Simulation summary

## MgCdSSe (Pmm2, #25), (001) biaxial strain, ε = -1%
DFT (PBEsol) results
remark: without LO-TO splitting
highest phonon wavenumber at q = 0 (without LO–TO splitting): 333 cm^-1

## ordered Zn0.25Cd0.75Te (P-43m, #215), uniaxial strain ∥ [110]: -1.2%
MACE-MPA-0 (machine-learned potential) results
remark: without LO-TO splitting
highest phonon wavenumber at q = 0 (without LO–TO splitting): 150 cm^-1